Calculated properties

When CsPb₂BiSe₂S₂ [R3̄m] is calculated with HSE06 with spin-orbit coupling, the calculated band gap is 0.8 eV.
When Lu₂Ge₂Se₅ [P3̄m1] is calculated with HSE06, the calculated band gap is 1.2 eV.